Calculations on Mo<sub>4</sub>Se<sub>3</sub>Te<sub>5</sub> (Pm) (uniaxial ε_[010] = +3%, ε<sub>⊥</sub> = 0) with rVV10 yield a total energy per atom referenced to zero strain of 7.260 meV atom⁻¹ and a σ<sub>uniaxial</sub> (tensile > 0) of 3.002 GPa.

Calculations on In<sub>3</sub>GaTe<sub>2</sub>Se<sub>2</sub> (P3m1) with PBE+D3(BJ) (remark: without LO-TO splitting) yield a highest-frequency Γ mode without LO–TO splitting of 238 cm⁻¹.